| Compound | Space group | System | Functional | Remark | Result |
|---|---|---|---|---|---|
| rhombohedral AlAsInSb (11-20) | No. 160 | 4.3-Å-thick slab | r²SCAN | - | surface energy 0.4 J/m2 |
| Ni3Si | Pm-3m | - | OFR2 | - | density of states within about 0.4 eV of the Fermi level 0.625 states/eV per atom |
| InGa6AlSb8 | P1 | neutral Sb vacancy (site 3 of 8), 32-atom cell, from the pure elements | LDA | doubtful: it includes the strain energy of another functional's geometry | formation energy 3.0 eV |
| rhombohedral CoCuNi2 (11-20) | No. 166 | 7.4-Å-thick slab | HSE06 | doubtful: the run may have ended in a false, metastable or unconverged electronic or spin state | magnetic moment 1.0 μB/atom |
| Cu4Zn2Sn2TeS5Se2 | P1 | far pair | HISS | - | calculated widest gap near the Fermi level 1.630 eV; calculated gap between filled and empty levels 1.630 eV |
| tetragonal Fe4Si2Zr | No. 136 | - | GGA-PBEsol | - | density of states within about 0.4 eV of the Fermi level 0.939 states/eV per atom; spin polarisation near the Fermi level -3.29 %; largest spin moment on one atom 0.820 μB |
| cubic RuTa3 | No. 225 | neutral vacant tantalum site (next to 4 Ru and 4 Ta), supercell of 32 atoms | r²SCAN | - | density of states within about 0.4 eV of the Fermi level 0.731 states/eV per atom |
| rhombohedral ordered GaP0.375As0.625 | No. 160 | neutral vacant arsenic site (site 1 of 5), 48-atom host supercell, chemical potentials taken from the elemental phases | MACE-MPA-0 (machine-learned potential) | - | formation energy 2.6 eV |